r²SCAN predicts that Nb12Ga3Ge (No. 47) has a formation energy of -0.3 eV/atom.
r2SCAN+U predicts that ErMoF6 (No. 149) has a formation energy of -3.6 eV/atom.
r²SCAN gives Ti4CN3 (No. 166) a formation energy of -1.7 eV/atom.
r²SCAN gives Hf5Se4 (I4/m) a formation energy of -1.1 eV/atom.
r²SCAN gives TbPdIn (No. 189) a formation energy of -0.9 eV/atom.
r2SCAN+rVV10 predicts that K3VO4 (No. 121) has a formation energy of -2.4 eV/atom.
r²SCAN predicts that Sc2Ni21B6 (No. 225) has a formation energy of -0.4 eV/atom.
r2SCAN+rVV10 predicts that cristobalite-type BAsO4 (I-4) has a formation energy of -1.9 eV/atom.
r2SCAN+rVV10 gives InMo3Te3 (P63/m) a formation energy of -0.3 eV/atom.
r²SCAN predicts that LiSc4Pt3 (I4/mmm) has a formation energy of -1.1 eV/atom.
r2SCAN+rVV10 predicts that La5PdSe4 (No. 139) has a formation energy of -1.9 eV/atom.
r²SCAN gives CaZn2O3 (Immm) a formation energy of -2.1 eV/atom.
r²SCAN gives Zn5In2S8 (No. 119) a formation energy of -0.9 eV/atom.
r2SCAN+rVV10 predicts that chalcopyrite AgInS2 has a formation energy of -0.6 eV/atom.
r²SCAN gives Pd6CuTe (No. 225) a formation energy of -0.1 eV/atom.
r²SCAN predicts that FeCo4Al3 (No. 229) has a formation energy of -0.4 eV/atom.
r²SCAN gives Zr5CSb3 (No. 193) a formation energy of -0.9 eV/atom.
r2SCAN+rVV10 predicts that MgRh6SiP3 (No. 187) has a formation energy of -0.9 eV/atom.
r²SCAN predicts that SrMg(CO3)2 (No. 167) has a formation energy of -2.3 eV/atom.
HSE06+D3 gives CuGa2AsSe2 (No. 8) a formation energy of -0.5 eV/atom.
r²SCAN predicts that NbNiB3 (No. 63) has a formation energy of -0.5 eV/atom.
r2SCAN+rVV10 gives HfZn2Sn (No. 123) a formation energy of -0.2 eV/atom.
HSE gives Ag2Ga2Al7BS16 (No. 5) a formation energy of -0.9 eV/atom.
r2SCAN0 predicts that Ba9Ca17ZnO27 (P3m1) has a formation energy of -2.9 eV/atom.